| Formula | Symmetry | System | Method | Remark | E_vac − EF [eV] |
|---|---|---|---|---|---|
| Pt3O4 | Pm-3n | (111) surface, 6.4 Å film | LDA | - | 5.85 |
| AgCuZn2 | R-3m | (11-20) surface, 6.9 Å film | PBEsol | - | 4.34 |
| Ti5Ru3 | - | (110) film, about 9 Å thick, with Ni for the outermost Ru | HSE06 | - | 4.05 |
| (101)-oriented intermetallic TaCo5Al4 surface | P4/mmm, no. 123 | slab thickness = 8.2 Å | optB86b-vdW | - | 4.34 |
| (010)-oriented intermetallic MgYRh surface | Pnma, no. 62 | slab thickness = 8.1 Å | HSE06 | - | 3.32 |
| V2WSi2 | - | (100) film, about 10 Å thick (on the ordered crystal's own axes) | rev-vdW-DF2 | - | 4.91 |
| (11-20)-oriented intermetallic LaIrAl2 surface | R3m, no. 160 | slab thickness = 10.9 Å | PBEsol | - | 3.87 |
| (0001)-oriented intermetallic Mg3Zr4 surface | P6_3/m, no. 176 | slab thickness = 7.5 Å | HSE03 | - | 3.97 |
| BaAu2 | I41/amd | (110) surface, 4.7 Å film | HSE06 | - | 2.64 |
| intermetallic Fe3PtNi2 | - | thin (110)-oriented layer, thickness: approx. 7 Å, indexing: ordered cell, substitution: Mn for outermost Fe | r2SCAN | - | 4.52 |
| Ti6CoS2 (titanium cobalt sulfide) | P-62m, no. 189 | (10-10) slab, slab thickness = 11.6 Å | r2SCAN | doubtful | 3.28 |
| ordered LaP0.8As0.2 | - | thin (001)-oriented layer, ~11 Å thick ({110} of the parent cubic lattice), outermost La replaced by Ce | r2SCAN | - | 3.38 |
| TiIrZn2 | F-43m | (110) surface, 12.9 Å film | r2SCAN | doubtful: the cells may differ in a second way, such as a distortion that only some of them made, so their differences needn't come from the stated change | 4.40 |
| intermetallic RhPt | - | thin (10-11)-oriented layer, ~9 Å thick ({533} of the parent cubic lattice), outermost Pt replaced by Ag | OFR2 | - | 4.73 |
| (110)-oriented intermetallic MgY2Sc surface | P4mm, no. 99 | slab thickness = 14.9 Å | LDA | - | 3.33 |
| LuCuAl | P-62m | (10-10) surface, 18.1 Å film | PBEsol | - | 3.50 |